Calculated properties

LaBiO4 in P21/c, Hf substituting for Bi, 1 in 4 / r2SCAN+D3(BJ)-ATM / total spin moment ms of the cell 1 μB / largest local magnetic moment (spin contribution) 0.189 μB
BeY3CrS7 in P63, neutral S vacancy (site 3 of 3), 24-atom cell / DFT-PBEsol (remark: not the ground state; doubtful: the moment doesn't fit the electron count, so bands are partly filled on this k-mesh) / total spin moment ms of the cell 5.632 μB / largest local magnetic moment (spin contribution) 2.501 μB
BaSi4O9 in P-6c2, Sb substituting for Si (6-fold site), 1 in 8 / GAM / total spin moment ms of the cell 1 μB / largest local magnetic moment (spin contribution) 0.310 μB
O4RhScZn in Imma, Pb atom occupying a Rh lattice site (Pb_Rh), substitution level 1/4 / r2SCAN+rVV10 (remark: doubtful: the moment doesn't fit the electron count, so bands are partly filled on this k-mesh) / total spin moment ms of the cell 0.866 μB / largest local magnetic moment (spin contribution) 0.146 μB
CdI2-type silicon disulfide, W atom occupying a Si lattice site (W_Si), substitution level 1/24 / mBEEF / total spin moment ms of the cell 2.005 μB / largest local magnetic moment (spin contribution) 1.327 μB
Co4NiSi10 in I4/mmm, Mn substituting for Co (site 1 of 2), 12.5% Mn / DFT-r2SCAN (remark: doubtful) / total spin moment ms of the cell 1.927 μB / largest local magnetic moment (spin contribution) 1.804 μB
As6Ga4In3P in R3m, neutral As vacancy defect (Vac_As) (site 6 of 6), calculated in a cell of 42 atoms / DFT-r2SCAN (remark: doubtful: the moment doesn't fit the electron count, so bands are partly filled on this k-mesh) / total spin moment ms of the cell 0.833 μB / largest local magnetic moment (spin contribution) 0.080 μB
Ba2WO5 in Pnma, Sb substituting for W, 1 in 4 / r2SCAN+rVV10 / total spin moment ms of the cell 1 μB / largest local magnetic moment (spin contribution) 0.248 μB
Cd2MgO8Zn5 in Pm, neutral Zn vacancy defect (Vac_Zn) (site 3 of 5), calculated in a cell of 32 atoms / optB88-vdW (remark: doubtful: the moment doesn't fit the electron count, so bands are partly filled on this k-mesh) / total spin moment ms of the cell 1.741 μB / largest local magnetic moment (spin contribution) 0.485 μB
AlMnSi in Pnma, neutral Al vacancy defect (Vac_Al), calculated in a cell of 24 atoms / DFT-r2SCAN (remark: doubtful: the moment doesn't fit the electron count, so bands are partly filled on this k-mesh) / total spin moment ms of the cell 1.5 μB / largest local magnetic moment (spin contribution) 1.394 μB
cotunnite HfO2 in Pnma, As substituting for O (3-fold site), 1 in 16 / DFT-r2SCAN / total spin moment ms of the cell 1 μB / largest local magnetic moment (spin contribution) 0.385 μB
Cu4Ge2Mn3 in P-62m, As atom occupying a Ge lattice site (As_Ge), substitution level 1/6 / HISS (remark: doubtful) / total spin moment ms of the cell 34.5 μB
CsLi4RbSb2 in Pmm2, neutral Sb vacancy defect (Vac_Sb) (site 2 of 2), calculated in a cell of 32 atoms / DFT-r2SCAN (remark: doubtful: the moment doesn't fit the electron count, so bands are partly filled on this k-mesh) / total spin moment ms of the cell 0.750 μB / largest local magnetic moment (spin contribution) 0.043 μB
Br4I2K2Te in I4/m, Bi atom occupying a Te lattice site (Bi_Te), substitution level 1/4 / DFT-PBEsol (remark: doubtful) / total spin moment ms of the cell 0.198 μB / largest local magnetic moment (spin contribution) 0.019 μB
MgZnSnO4 in Cm, neutral Mg vacancy (6-fold site), 28-atom cell / optPBE-vdW / total spin moment ms of the cell 1.999 μB / largest local magnetic moment (spin contribution) 0.635 μB
Pb4S3Se in R-3m, neutral S vacancy (site 2 of 2), 32-atom cell / rVV10 / total spin moment ms of the cell 0.000 μB / largest local magnetic moment (spin contribution) 0.000 μB
monoclinic NaOH in P21/m, Mg substituting for Na, 1 in 8 / DFT-PBEsol (remark: doubtful) / total spin moment ms of the cell 0.125 μB / largest local magnetic moment (spin contribution) 0.002 μB
C4Si3Ti in Amm2, neutral Si vacancy defect (Vac_Si) (site 1 of 2), calculated in a cell of 64 atoms / DFT (LDA) / total spin moment ms of the cell 0.011 μB / largest local magnetic moment (spin contribution) 0.148 μB
NaCuMnSe2 in Cm, neutral Se interstitial, 30-atom cell / BLYP / total spin moment ms of the cell 0.000 μB / largest local magnetic moment (spin contribution) 4.090 μB
hexagonal yttrium indium oxide in P6_3cm, Gd atom occupying an Y lattice site (Gd_Y) (site 2 of 2), substitution level 1/6 / r2SCAN+SOC / total spin moment ms of the cell 6.975 μB / largest local magnetic moment (spin contribution) 6.728 μB / largest single-atom μ_orb (magnitude) 0.003 μB
Al4Fe3Pt in P4/mmm, neutral Pt antisite on the Fe site (Pt_Fe) (site 2 of 3), calculated in a cell of 32 atoms / v2-sregTM (remark: doubtful) / total spin moment ms of the cell 2.116 μB
Co2P2Y in P4/nmm, Ru atom occupying a Co lattice site (Ru_Co) (4-fold site), substitution level 1/16 / BEEF-vdW (remark: doubtful) / total spin moment ms of the cell 1.963 μB
BiSO in I4/mmm, neutral Bi vacancy, 30-atom cell / r2SCAN+D3(BJ) (remark: doubtful: the moment doesn't fit the electron count, so bands are partly filled on this k-mesh) / total spin moment ms of the cell 2.704 μB / largest local magnetic moment (spin contribution) 0.203 μB
rhombohedral perovskite lanthanum gallate, K atom occupying a La lattice site (K_La), substitution level 1/8 / r2SCAN+rVV10 / total spin moment ms of the cell 2 μB / largest local magnetic moment (spin contribution) 0.152 μB